compound  space group  system  method  average outward displacement of the defect's nearest neighbors [Å]  maximum host-atom displacement [Å]
In2AlSb3  P3m1  neutral In-on-Al antisite, 24-atom cell  DFT-LDA  0.105  0.134
NbSiC2  P63mc  neutral C-on-Si antisite, 32-atom cell  r2SCAN meta-GGA  -0.219  0.371
Au5Ga  R32, rhombohedral  neutral vacancy on the Ga sublattice, 24-atom cell  DFT (PBEsol)  -0.026  0.034
InGaSSe  P3m1, trigonal  neutral vacancy on the In sublattice (next to 1 In and 3 S), 48-atom cell  PBE+D3(BJ)  -0.778  1.367
ZrTaC2  R-3m, rhombohedral  neutral vacancy on the C sublattice, 28-atom cell  DFT (PBEsol)  0.084  0.105
Ti4GaAl3  Cmmm, orthorhombic  neutral vacancy on the Al sublattice (next to 3 Al, 1 Ga and 8 Ti), 32-atom cell  DFT (PBEsol)  -0.012  0.033
Hf4C3N  Pm-3m  neutral N vacancy, 32-atom cell  r2SCAN meta-GGA  0.082  0.082
SnGe3Se3Te  Pm  neutral Te vacancy, 32-atom cell  rVV10  -0.249  0.533
NbVO5  P1, triclinic  neutral antisite vanadium on the Nb sublattice, 28-atom cell  DFT (PBE)  -0.104  0.159
delafossite CuInO2  R-3m  neutral In vacancy, 28-atom cell  DFT (PBEsol)  0.255  0.258
Si4GeC3  P-43m, cubic  neutral vacancy on the Ge sublattice, 32-atom cell  DFT (PBE)  -0.117  0.117
HfTi3O8  Pm  neutral O vacancy (site 2 of 8), 24-atom cell  DFT (PBE)  -0.101  0.306
Sn3GeSi8  Cm, monoclinic  neutral antisite Sn on the Si sublattice (site 4 of 8), 36-atom cell  DFT (PBEsol)  0.168  0.186
HfZrS3Se  P3m1, trigonal  neutral vacancy on the Hf sublattice (next to 6 S), 36-atom cell  PBE+D3(BJ)  -0.245  0.945
NiAs-type PtSn  P63/mmc, hexagonal  neutral vacancy on the Pt sublattice, 32-atom cell  r2SCAN meta-GGA  -0.055  0.083
WTaS2Se2  P-6m2, hexagonal  neutral antisite S on the W sublattice, 24-atom cell  PBE+D3(BJ)  0.060  0.081